First-principles data

Formula; Symmetry; Case; Theory; Remark; Result
SnAg₂Mg; P4/mmm; -; hybrid DFT (HSE06); without LO-TO splitting; highest optical phonon frequency at Γ 218 1/cm
In5As3S3; Pmm2; -; DFT-PBEsol; -; median optical transition energy E_med 3.811 eV
ordered Mg₀.₅Zn₀.₅S; Pmc2₁; -3.6% [010] uniaxial strain; DFT (r2SCAN); -; "direction-averaged hole mass mh (harmonic mean) 0.667 m₀; strain energy per atom 6.100 meV atom⁻¹; uniaxial stress (+ tensile, − compressive) -2.486 GPa"
CsCl-type PuSe; -; -; SevenNet-l3i5 (machine-learned potential); -; formation enthalpy -1.49 eV atom⁻¹